According to r²SCAN+rVV10 on rev-vdW-DF2 geometries, an ordered monolayer of the thiol C11H24OS (R-SH → RS* + ½ H2, R = 11-hydroxyundecyl) on clean Co(0001) single-crystal surface (molecules packed at 3.81 per nm², 1 to a cell) (remark: not checked against measurements; uncertain by about 0.2 μB) has a change in spin moment of the ferromagnetic slab upon adsorption of 0.1 μB per molecule.